compound  system  theory  remark  free-surface segregation energy in copper, solute on the Cu fracture surface, referenced to a bulk substitutional site (negative if bound) [eV]
Cu(111)/bcc Ta(110) CSL heterointerface containing Se  one impurity atom per 0.78 nm², near-coincidence match of 14:10 surface cells, in-plane rotation 10.2°, misfit accommodated by straining the tantalum 3.1% and -2.7%  r2SCAN meta-GGA  not checked against measurements; an idealized interface, with no sites tried inside the Ta; the conductor would break within itself first  -2.34